CaMg2Ag2Sn2 [R-3m], (0001) surface, ending in Ca over Sn and, on the other side, ending in Sn over Ag by r²SCAN -> mean surface energy 0.86 J/m², mean tensile surface stress averaged over directions 0.4 N/m
Ti8N5 (1 0 0) [P-4m2], Ti4N2 termination above Ti4N3 and, on the other side, Ti4N3 termination above Ti4N2 by r²SCAN -> mean surface energy 1.80 J/m², mean tensile surface stress averaged over directions 3.9 N/m